According to r2SCAN, Zr$_{4}$NbC$_{5}$ (I4/mmm, tetragonal) has a root mean square Fermi velocity of 6.59 10⁵ m/s, a plasma frequency along the a axis of 4.17 eV, an ω$_{p}$,b of 4.17 eV and a plasma frequency along the c axis of 4.50 eV.
At the r2SCAN level, LuZnGaO$_{4}$ (P2$_{1}$/m, monoclinic) shows an atomic volume of 11.9 Å³ per atom.
At the r2SCAN+rVV10 level, CdSiAsP (Cc) shows a mass density of 4.59 g/cm^3, an energy above the convex hull of competing phases of 3 meV per atom and a cohesive energy of 3.42 eV per atom.
At the strained cells' levels (r2SCAN, without spin-orbit coupling) level, Ba4Au2O7 (P21/c) shows a hole deformation potential of 0.6 eV.
According to HSE06, Ag2MgSnS4 (P-42m) has a N$_{v}$*K* (electrons, HSE06) of 1, a smallest principal electron effective mass (HSE06) of 0.23 mₑ, a HSE06 electron effective mass along the heaviest direction of 0.27 mₑ, a minimum vertical separation between the two lowest conduction bands near the CBM (HSE06) of 1.83 eV, an assured Fermi surface complexity factor for electrons from HSE06 of 0.9 and an assured electron density-of-states effective mass (HSE06) of 0.23 mₑ.
At the r2SCAN level, Tb$_{5}$Tl$_{3}$ (I4/mcm, tetragonal) (remark: 4f moments left out) shows a magnetic moment per atom of 0.14 μ_B/atom.
According to r2SCAN+rVV10, defect chalcopyrite CdAl2Se4 (I-4) has a magnetic moment per atom of 0.00 μ_B/atom.
At the Boltzmann equation in r2SCAN, with Au's mass set to 63.5 level, ordered AuIn$_{0.5}$Ga$_{0.5}$O$_{2}$ (P-3m1, trigonal) (temperature: 300, mass of: Au, mass: 63.5) shows an average lattice thermal conductivity at 300 K (BTE, r2SCAN) with the atomic mass of one element changed of 13.83 W/m-K, a largest principal value of the r2SCAN BTE lattice thermal conductivity tensor at 300 K with the mass of one element artificially altered of 20.90 W/m-K, a lattice thermal conductivity along the least conductive direction at 300 K (BTE, r2SCAN, one element's atomic mass modified) of 10.29 W/m-K, a ratio of maximum to minimum directional lattice thermal conductivity at 300 K from the Boltzmann transport equation with r2SCAN and an altered atomic mass for one element of 2.03, an isotopically pure average lattice thermal conductivity at 300 K (r2SCAN, BTE, one element's mass changed) of 13.88 W/m-K and a r²SCAN BTE mode-averaged phonon linewidth normalized by frequency at 300 K with mass substitution on one element of 2.07 %.
According to DD-r2SCANH with spin-orbit coupling, barium tetragermanate-type BaSi$_{4}$O$_{9}$ (P321, trigonal) has a DD-r2SCANH minimum direct gap minus fundamental gap of 0.00 eV.
At the derived from AMSET without the carriers' screening of phonons (r2SCAN's bands fitted to HSE06's, with spin-orbit coupling), and from the phonons' Boltzmann equation (r2SCAN+rVV10) level, Bi4Se3S3 (Pmc21) shows a maximum p-type thermoelectric figure of merit at 600 K (κ$_{L}$ scaled from 300 K) of 0.217.
According to r2SCAN, the (10-12) surface of TaZn2 (P63/mmc) has a WF of 4.20 eV.
According to derived from AMSET without the carriers' screening of phonons (r2SCAN's bands fitted to HSE06's, with spin-orbit coupling), and from the phonons' Boltzmann equation (r2SCAN+rVV10), chalcopyrite MgSnAs$_{2}$ has a maximum p-type thermoelectric figure of merit at 900 K (κ$_{L}$ scaled from 300 K) of 0.51.
According to r2SCAN, Bi$_{3}$Te$_{2}$Se (P-3m1, trigonal) has a shear modulus G of 14 GPa and a Young's modulus of 35 GPa.
At the r2SCAN+U level, Li$_{4}$Ni$_{3}$Mn(PO$_{4}$)$_{4}$ (Pm, monoclinic) shows a ΔH$_{f}$ of -2.33 eV per atom.
According to PBEsol, La2BiO2 (I4/mmm) has an Allen–Dynes log-average phonon frequency (SOC included) of 4.8 meV, a defect-free London length λ$_{L}$ with spin-orbit effects included of 70 nm, a ξ$_{clean}$ (incl. spin-orbit coupling) of 2488 nm and an electron–phonon coupling constant times mean square phonon energy, including spin–orbit coupling of 50 meV².
According to r2SCAN+rVV10, the (103) surface of In5Bi3 (I4/mcm) has a surface energy γ of 0.50 J m⁻².